PBE run on (100)-oriented Bi2Se3 surface in #62, film thickness 11.7 Å finished: conduction band minimum below the vacuum level = 4.37 eV